First-principles data

Crystal & Symmetry & Case & Functional & Result \\
\hline
(1 1 0) Cr₉C₇N₂ surface & #71 & - & r2SCAN meta-GGA & WF 4.30 eV \\
Re₃CoOs & #40 & - & r2SCAN meta-GGA & ΔEf -0.01 eV/atom \\
IrZnGa₂ & #136 & - & r2SCAN meta-GGA & bulk elastic modulus 130 GPa \\
HoCoSb & F-43m & - & r2SCAN meta-GGA & atomic volume 21.3 Å³/atom \\
Sc₃Os₃Ge₂Si & #189 & - & r2SCAN meta-GGA & bulk elastic modulus 185 GPa \\
(101̄1) Co₄Sn₆Te₃S₃ surface & #148 & spin polarisation off & r2SCAN meta-GGA & WF 4.40 eV \\
Ge₁₁S₁₄ & #38 & - & r2SCAN+D4 & magnetization M 0.00 μB per atom \\
Sr₃CaY₂MgSn₅O₁₈ & #11 & - & HSE06 hybrid DFT & density ρ 6.13 g/cm³; formation energy with respect to competing phases 94 meV/atom \\
Li₂HgSiO₄ & #121 & - & HSE06 hybrid DFT & m*_DOS,e (HSE06) 0.38 mₑ; n-type Fermi surface complexity factor Nv*K* from HSE06 1; smallest principal electron effective mass (HSE06) 0.35 mₑ; largest principal electron effective mass (HSE06) 0.48 mₑ; assured Nv*K* for electrons (HSE06) 1; assured DOS mass md* for electrons from HSE06 0.38 mₑ \\
CaNi₂O₄ & #11 & - & r2SCAN meta-GGA & calculated band gap 0.40 eV \\
Rb₂HfO₃ & #63 & - & HSE06+D3 & calculated band gap 5.25 eV \\
Tl₃TaTe₄ & #217 & - & r2SCAN+rVV10 & atomic volume 35.6 Å³/atom \\
In₂ZrS₅ & #164 & - & r2SCAN+rVV10 & calculated Eg (direct) 1.40 eV \\
Li2MgSc4Ge2Si6O24 & P-1 & - & PBE0 & calculated Eg (direct) 7.13 eV; density ρ 3.25 g/cm³; formation energy with respect to competing phases 41 meV/atom \\
Li₂AuTaTe₄ & #111 & - & r2SCAN meta-GGA & shear elastic modulus 6 GPa; E 16 GPa \\
(1 0 0) KBaYMoO₆ surface & #216 & - & r2SCAN meta-GGA & surface energy γ 1.01 J/m2 \\